DFT results

## Cd₄PtCu [P4/mmm]
r2SCAN-L results
remark: doubtful
energy of mixing from PtCd2 and CuCd2 in the Fm-3m structure: 6.859 meV/atom